DFT results

V_O in a-InGaZnO$_{4}$, average of 5 O sites with 2 In, 1 Ga and 1 Zn as nearest neighbors by HSE06 (remark: a learned potential made the glass; probably too shallow; leaves out levels buried in the valence band; some of its traps are shallow in r2SCAN, and may ionise in a larger cell) → ε$_{def}$ − E$_{CBM}$ (occupied Kohn-Sham level), q = 0 -1.09 eV
hydroxylated monoclinic HfO$_{2}$(-111) surface (2.3 terminal OH/nm², 2.3 bridging OH/nm²), C atom (bonded to 2 C and N) of intact adsorbed aniline, surface coverage 0.76 nm⁻² by PBEsol ΔSCF on r2SCAN+rVV10 geometries (remark: not checked against measurements) → C 1s core-level shift relative to C bonded to N and 2 C in gas-phase aniline -0.31 eV
SiO$_{2}$ (amorphous, 4.1 surface OH per nm²), surface Si atom (bonded to 4 O, and to O of the adsorbate; 1.5 Å below the adsorbate-free surface's top heavy atom) beside intact adsorbed AlMe2(OiPr), surface coverage 0.69 nm⁻² by PBEsol ΔSCF on r2SCAN+rVV10 geometries (remark: its lab check passed, but had no case like this; one small patch, and a learned potential made the glass; the surface is metastable, as it has a lower form; at best metastable, as a reacted form is lower) → Si 2p3/2 BE (vs. E$_{vac}$ of the adsorbate-free surface, one-point calibration to experiment) 109.00 eV, silicon 2p3/2 core-electron binding energy shift (ΔCEBE) from the same level in the substrate 0.42 eV
Ru(0001) slab with an ordered (2×2) overlayer of O adatoms in threefold hcp positions (¼ monolayer), C atom (bonded to H, 2 C and Ru; one of 7 alike) of intact adsorbed Ru(EtCp)2, surface coverage 0.99 nm⁻² by RPBE ΔSCF on r2SCAN+rVV10 geometries (remark: not checked against measurements; the hole is probably overscreened in this small cell) → C 1s chemical shift ΔE$_{b}$ against C with H, 2 C and Ru neighbours (the heavy ones at 1.43, 1.43 and 2.18 Å) in Ru(EtCp)2 vapour, corrected by adding the work function of the adsorbate-free substrate -0.04 eV